| Crystal | Case | Method | Remark | Nuclear quadrupole coupling constant C_Q of ¹⁷O [MHz] |
|---|---|---|---|---|
| amorphous InGaZnO4 | O atom (bonded to 2 In and 1 Zn; 3.60 Å from the defect) at interstitial H (charge -1; as a hydroxyl; nearest metals Zn at 2.2 Å, Zn at 2.4 Å, In at 2.8 Å, Ga at 2.9 Å and Zn at 3.1 Å) | LAK on r2SCAN geometries | such values missed their lab check; a learned potential made the glass; metals trap two of the electrons, and in HSE06 such forms are almost never as stable as charge +1; includes a lasting rearrangement of the glass | 3.97 |